DFT results

- a-InGaZnO4 (cooling rate 3 K/ps), Ga atom (bonded to 5 O; to 4 O without the defect; 3.33 Å from the defect) at an O vacancy holding one H (charge +1; as H on metal; the missing O was bonded to 2 In and 1 Zn; nearest metals Zn at 1.8 Å, In at 2.1 Å, In at 2.1 Å, Ga at 3.3 Å and Zn at 3.5 Å): HSE06 on r2SCAN geometries (remark: such values missed their lab check; a learned potential made the glass) gallium-71 quadrupolar coupling C_Q -12.9 MHz